Simulation summary

At the r²SCAN+rVV10 level, a shorted capacitor of polar (Pca21) Hf0.5Zr0.5O2 (111) between Ru(0001) electrodes (6 cation planes thick, ordered alloy, hcp Ru strained to fit the film, abrupt single-domain model, polarization counted from cubic fluorite, with Ge in place of all the outermost cations at its top interface, polarized away from the top interface) (remark: not checked against measurements) shows an out-of-plane zero-field polarization of the structure in the film's middle (counted from cubic fluorite) of 24.5 μC/cm², an electric displacement field in the film's middle of 23.1 μC/cm², an out-of-plane strain in the film's middle (relative to the bulk at the same in-plane lattice) of -0.2 % and a mean out-of-plane polar cation-anion offset in the bulk of 0.17 Å.